Simulation summary

compound  space group  functional  remark  result
Cu2InBSe4  I-4  SevenNet-l3i5+D3(BJ) (machine-learned potential)  -  formation energy -0.23 eV/atom
In3NPAs  P3m1, trigonal  HSE06 hybrid DFT  doubtful: it includes the strain energy of another functional's geometry  formation energy 0.00 eV/atom
Hg3Se2Te  Imm2, orthorhombic  DFT (PBEsol)  -  bulk modulus 48 GPa
In6BiPt3  Cm, monoclinic  r2SCAN meta-GGA  -  formation energy -0.37 eV/atom